First-principles data

Formula	Space group	Theory	Result
SrMg15B144N16	R3m	r²SCAN	density 2.66 g/cm³; energy above competing phases 7 meV/atom; cohesive energy 6.09 eV/atom
Mo1 Nb3 Se8	Pm, No. 6	rev-vdW-DF2	volume 21.3 Å³/atom